Computed values

At the PBEsol level, wurtsalt ZnZrN2 [P3m1] shows a volume of 12.1 Å³/atom.
At the HLE17 level, ScPdNiGa [F-43m] (on the lattice of TiPdNiGa) shows a magnetic moment of 0.00 μB/atom.